DFT results

crystal & system & theory & remark & result \\
\hline
bare monoclinic HfO2(-111) & reaction AlMe3 → AlMe2* + Me* (dissociative adsorption), 1.31 nm² cell & r2SCAN+rVV10 & - & slab HOMO energy vs. vacuum before reaction -6.86 eV; slab LUMO energy relative to vacuum before the reaction step -2.34 eV; transition-state shift in the cell's outward dipole with respect to the surface before the reaction step -0.05 e Å \\
dimer-reconstructed Si(100)-(2×1) surface, each dimer atom capped by one H, after uptake of 2.5 HF nm⁻² & 1.18 nm² cell & HSE06//r2SCAN+rVV10 & a rebuilt layer, which a real surface needn't reach; r2SCAN+rVV10 missed its lab check on level shifts & valence band edge of the slab, referenced to the vacuum level -5.82 eV; CBM of the slab vs. vacuum -3.81 eV \\